compound & case & theory & remark & result \\
\hline
aqueous reaction with reactants H2O and Zn(OH)(TeH)(H2O)2 and products Zn(OH)2(H2O)2 and TeH2 & purely implicit solvation in pure water, undissociated molecules at 1 M & ωB97M-V/C-PCM//B3LYP-D4 & checked against only a few measurements & reaction free energy at 25 °C 78.6 kJ/mol \\
aqueous reaction H2O + Si(OH)3(Si(OH)3) → SiH(OH)3 + Si(OH)4 & purely implicit solvation in pure water, undissociated molecules at 1 M & LC-ωPBE-D3(BJ)/SMD//B3LYP-D4 & checked against only a few measurements & reaction free energy at 25 °C -128.9 kJ/mol \\
aqueous H2O + Hf(OH)3(OHfF2(OH)) reaction that gives HfF2(OH)2 + Hf(OH)4 & purely implicit solvation in pure water, undissociated molecules at 1 M & PBE0-D3(BJ)/SMD//B3LYP-D4 & checked against only a few measurements & reaction free energy at 25 °C 6.9 kJ/mol \\
aqueous reaction with reactants SiF(SiH3)3 and S(O)2(OH)(OOH) and products SiF(SiH3)2(OSiH3) and H2SO4 & purely implicit solvation in pure water, undissociated molecules at 1 M & LC-ωPBE-D3(BJ)/SMD//B3LYP-D4 & checked against only a few measurements & reaction free energy at 25 °C -532.2 kJ/mol \\
aqueous H2O + W(O)2(OH)(NHW(O)2(OH)) reaction that gives W(O)2(OH)(NH2) + W(O)2(OH)2 & purely implicit solvation in pure water, undissociated molecules at 1 M & PBE0-D3(BJ)/SMD//B3LYP-D4 & checked against only a few measurements & reaction free energy at 25 °C -48.0 kJ/mol \\
aqueous reaction with reactants H2O2 and Ti(OH)3(NHTiF3) and products TiF3(OOH) and Ti(OH)3(NH2) & purely implicit solvation in pure water, undissociated molecules at 1 M & r²SCAN-D4/SMD//B3LYP-D4 & checked against only a few measurements & reaction free energy at 25 °C -94.0 kJ/mol \\
aqueous reaction with reactants S(O)2(OH)(OOH) and GeH4 and products H2SO4 and GeH3(OH) & purely implicit solvation in pure water, undissociated molecules at 1 M & LC-ωPBE-D3(BJ)/SMD//B3LYP-D4 & checked against only a few measurements & reaction free energy at 25 °C -382.4 kJ/mol \\
aqueous reaction with reactants HF and Si(OH)(GeH3)2(SiH3) and products SiF(OH)(GeH3)(SiH3) and GeH4 & purely implicit solvation in pure water, undissociated molecules at 1 M & ωB97M-V/C-PCM//B3LYP-D4 & checked against only a few measurements & reaction free energy at 25 °C -119.4 kJ/mol \\
solution-phase reaction HCl + In(OH)2(OInCl2(H2O))(H2O) → InCl3(H2O) + In(OH)3(H2O) (H2O solvent) & purely implicit solvation in pure water, undissociated molecules at 1 M & r²SCAN-D4/SMD//B3LYP-D4 & checked against only a few measurements & reaction free energy at 25 °C -35.1 kJ/mol \\
solution-phase process SiF3(N(CH3)(SiH3)) + H2O → SiH3(NHCH3) + SiF3(OH) (solvent: water) & purely implicit solvation in pure water, undissociated molecules at 1 M & DLPNO-CCSD(T)/CBS//B3LYP-D4 plus ωB97M-V/SMD solvation & checked against only a few measurements & reaction free energy at 25 °C -34.7 kJ/mol \\
aqueous H2O + Si(OH)3(Si(GeH3)(SiH3)2) reaction that gives Si(OH)4 + SiH(GeH3)(SiH3)2 & purely implicit solvation in pure water, undissociated molecules at 1 M & DLPNO-CCSD(T)/CBS//B3LYP-D4 plus ωB97M-V/SMD solvation & checked against only a few measurements & reaction free energy at 25 °C -113.1 kJ/mol \\
solution-phase reaction H2O2 + Sc(OH)2(OScF2(H2O))(H2O) → ScF2(OOH)(H2O) + Sc(OH)3(H2O) (H2O solvent) & purely implicit solvation in pure water, undissociated molecules at 1 M & ωB97M-V/SMD//B3LYP-D4 & checked against only a few measurements & reaction free energy at 25 °C 20.6 kJ/mol; electronic energy change of the reaction 31.8 kJ/mol \\